Computed values

[HSE] C10H14N2O4Se [P21]: theoretical band gap = 4.03 eV
[HSE] C16H17ClN2O3 [P-1]: theoretical band gap = 2.95 eV
[r²SCAN] Pd5CuSn2 [Pbam]: theoretical band gap = 0.00 eV
[HSE] Mg8Sn3Ge [Pm-3m]: theoretical band gap = 0.37 eV
[HSE] AgPtSbS3 [P212121]: theoretical band gap = 1.66 eV
[HSE] BaLaAgTeSe2 [Cmcm]: theoretical band gap = 1.92 eV
[r²SCAN] EuLuS2 [R-3m]: theoretical band gap = 0.00 eV
[r²SCAN+U+rVV10] K2NaCuCl5 [Cmc21]: theoretical band gap = 1.42 eV
[HSE] Hg4CdTeSe4 [I-4m2]: theoretical band gap = 0.00 eV
[HSE] rock-salt CeP: theoretical band gap = 0.00 eV
[HSE] Li5VO4 [P-1]: theoretical band gap = 3.16 eV
[r²SCAN] W2GaSi3 [P4mm]: theoretical band gap = 0.00 eV
[HSE] EuAsO2I [P21/m]: theoretical band gap = 2.31 eV
[HSE] CaZnCl4 [I41/a]: theoretical band gap = 5.96 eV
[HSE] MnGa2PoO8 [Cmmm]: theoretical band gap = 1.33 eV
[HSE] K2FeIO6 [Fm-3m]: theoretical band gap = 2.32 eV
[HSE] Cs2RbBiF6 [Fm-3m]: theoretical band gap = 6.10 eV
[HSE] Rb2K2OI2 [I4/mmm]: theoretical band gap = 2.44 eV
[r²SCAN+U] Cr2OCl2 [Fddd]: theoretical band gap = 2.34 eV
[HSE] RbLiOsO4 [I-4]: theoretical band gap = 2.46 eV
[HSE] Rb3UPu2Se6 [C2/m]: theoretical band gap = 0.90 eV
[HSE] AlF3 [P4/mbm]: theoretical band gap = 10.10 eV; vs lab value: AlF3 (R-3c): band gap = 11.0 eV (approximate value)
[HSE] Rb3Ag2NpBr9 [P-3m1]: theoretical band gap = 1.34 eV
[r²SCAN+rVV10] BaCa2CdCl8 [P2/m]: theoretical band gap = 4.67 eV